DFT results

compound & space group & case & method & remark & result \\
\hline
La2O3 (amorphous) & - & reaction La-O + NH3 → La-NH2 + H-O of one molecule with one La-O bond, at one 2.46 Å bond picked as typical, with the attacked La bonded to 7 O, and the leaving O to 4 La at angles of 104°, 106° and 135° to the bond & rev-vdW-DF2 on r²SCAN+rVV10 geometries & the same calculation in r2SCAN+rVV10 missed its lab check on reaction energies; a learned potential made the glass; other bonds change too; the search is unsure in glasses with a metal; the attacked bond doesn't fully break; includes a lasting rearrangement of the glass & energy of the product minus that of the free molecule plus the empty glass 0.45 eV \\
bare anatase TiO2(001) surface & - & etch step CH3F(g) → CH3 (on 1 O) + F (on 1 Ti), with the surface's Ti-O parted (CH3F breaking its C-F bond), 1.28 nm² cell & rev-vdW-DF2//r²SCAN+rVV10 & not checked against measurements; a higher saddle may lie on the way; the saddle covers only a later part of the step; the saddle covers only part of the step; the surface is metastable, as it has a lower form & reverse barrier 2.94 eV \\
partially F-terminated AlN(0001) (three F to every four top Al atoms) & - & surface Al atom (bonded to F and 3 N; 1.7 Å below the adsorbate-free surface's top heavy atom; one of 2 alike) beside intact adsorbed MoO2Cl2, coverage 1.00 per nm² & PBEsol ΔSCF on r²SCAN+rVV10 geometries & its lab check passed, but had no case like this; the slab has an unscreened polarization field; the slab's own field lowers the top's lines by roughly 0.55 eV against the substrate's; its calibration, in a metal, may not carry over; a bond of the surface opens & binding energy Eb of the aluminum 2p3/2 level with respect to the vacuum level of the surface without adsorbates (calibrated to one measured line) 79.35 eV \\
fluorinated monoclinic HfO2(-111) surface at a F coverage of 18.3 nm⁻² & - & ligand transfer F* + SiF2Cl2 → Cl* + SiF3Cl, which hands Cl to a top Hf atom (originally bonded to 5 F and 3 O), 1.31 nm² cell & HSE06-D3(BJ)//r²SCAN+rVV10 & not checked against measurements; the starting site has a lower form; the surface is metastable, as it has a lower form & energy of adsorption before the reaction step (negative if bound) -0.59 eV; energy change from the separated reactants to the products as adsorbed, desorption not included -0.16 eV; energy change of reaction at infinite separation of reactants and products, using the lowest-energy form of the surface found -0.20 eV \\
Ir (iridium) & Fm-3m, cubic & randomly distributed substitutional I on Ir sites, 2.9 per 100 lattice sites & LDA on PBEsol geometries & - & g(EF), electronic density of states per atom at the Fermi level 0.91 states/(eV atom) \\
a-InGaZnO4 & - & In atom (bonded to 5 O; 3.35 Å from the defect) at an O vacancy holding one H (charge -1; as H on metal; the missing O was bonded to 1 Ga and 3 Zn; nearest metals Zn at 1.6 Å, Zn at 1.8 Å, Ga at 1.9 Å, Zn at 2.0 Å and In at 3.4 Å) & DFT-r2SCAN & not checked against measurements; a learned potential made the glass; metals trap two of the electrons, and in HSE06 such forms are almost never as stable as charge +1; without the cell's charged background, about 0.2 eV higher per unit of positive charge; with the core hole its sign may differ & initial-state In 1s core-level binding energy shift relative to the In average in the defect-free film -0.12 eV; In 1s BE shift (initial state only, same atom, defective minus pristine) 0.03 eV \\
hexagonal gallium nitride & - & N-site vacancy neighboring a Be substitutional on Ga, charge +1, spin 1/2, about C3v symmetry, nucleus: Ga with 4 N at 1.94 to 1.97 Å, 5.26 Å from the atom with the most spin, mean of 3 alike & DFT-HSE06 & this charge is never the stable one; rough, as it's sensitive to the k-mesh; the isotropic part lacks core polarization & smallest-magnitude principal value of the ⁶⁹Ga hyperfine tensor 13.1 MHz; ⁶⁹Ga A-tensor eigenvalue of intermediate magnitude 13.2 MHz; largest-magnitude principal value of the ⁶⁹Ga hyperfine tensor 14.7 MHz \\
InF3 surface with (01-12) orientation & - & reaction In(CF3COO)2* + F* + CF3COOH(g) → In(CF3COO)3* + HF(g) at a top In atom (originally bonded to 6 F), 1.17 nm² cell & HSE06-D3(BJ)//r²SCAN+rVV10 & not checked against measurements; a state may be metastable & ligand uptake energy (negative = exothermic) 0.56 eV \\